According to rev-vdW-DF2, W-substitutional As in freestanding ML 2H-WSe2 (remark: not checked against measurements) has a formation energy when neutral (from solid As and bcc W) of 4.21 eV.